1. B2 titanium monoaluminide: AM05 formation energy from the elements -0.28 eV/atom [expt.: TiAl (L10 (γ), P4/mmm): formation enthalpy = -0.39 eV/atom (298 K)]